Simulation summary

1. Mn2Pd4InSn (space group No. 166), neutral antisite Sn on the Mn sublattice (Sn_{Mn}), 32-atom simulation cell, with respect to the elemental phases: PBEsol energy of formation -0.10 eV
2. Ag4GeSb3Te8 (space group No. 166): r²SCAN formation energy -0.08 eV atom⁻¹